amorphous InGaZnO4 of low density (5.24 g/cm³), O atom (bonded to 2 Ga and 1 Zn; 2.78 Å from the defect) at interstitial H (charge -1; as H on metal; nearest metals Zn at 1.7 Å, Zn at 1.8 Å, Ga at 3.3 Å, In at 3.5 Å and In at 3.6 Å) by HSE06 on r2SCAN geometries (remark: such values missed their lab check; a learned potential made the glass; usually not the lowest form at this charge; includes a lasting rearrangement of the glass) → quadrupole coupling C_Q of ¹⁷O 5.23 MHz